## trigonal P₂Pb₂Se₆Sn (P3)
DFT (PBEsol) results
remark: doubtful: the gap is so narrow that the bands may be inverted
electron band mass: 0.38 m0

## Ta5AlSi2 (I4/mcm)
DFT (PBEsol) results
E_f: -0.56 eV atom⁻¹

## D019 InNi₃, As_Ni, 1/18 substitution
DFT (r2SCAN) results
density of electronic states g(E) within roughly 0.4 eV on either side of the Fermi level: 0.895 states/eV per atom
largest local spin magnetic moment μ_spin: 0.000 μB

## rhombohedral Au₄CuInSn₆ (R3), V_Au⁰ (site 4 of 4), supercell size: 24 atoms, reference: pure elements
PET-OMat-S (machine-learned potential) results
defect formation energy: 0.79 eV